Simulation summary

At the MS0 level, MgTi$_3$N [No. 221] shows a formation energy of -0.72 eV per atom.